[DFT-r2SCAN] NaNi2Ga (Fm-3m, No. 225): max. atomic moment = 0.23 Bohr magnetons, net magnetization = 0.08 T, unsigned degree of spin polarisation at EF = 44 %, energy of the lowest non-ferromagnetic order relative to the ferromagnetic state = 8 meV per magnetic atom